| Compound | Space group | Theory | Remark | Formation enthalpy [eV per atom] |
|---|---|---|---|---|
| HgPbS | Pmn2$_{1}$, no. 31 | PBEsol | - | -0.26 |
| K3NaSiCN4 | Cm | PET-OMat-S (machine-learned potential) | - | -0.33 |
| CHfMoN | Pmn2$_{1}$, no. 31 | PBEsol | - | -0.62 |
| CoKSe$_{2}$ | R3m, no. 160 | BLYP | - | -0.59 |
| CoNiSi$_{2}$Zr | I$\bar{4}$m2, no. 119 | OFR2 | - | -0.80 |
| AgRbS | P6$_{3}$/mmc, no. 194 | r2SCAN | - | -0.79 |
| Cl$_{4}$OOsTl | C2/m, no. 12 | r2SCAN | doubtful: it includes the strain energy of another functional's geometry | -0.93 |
| Mo$_{2}$NZr | Cmmm, no. 65 | r2SCAN | - | -0.48 |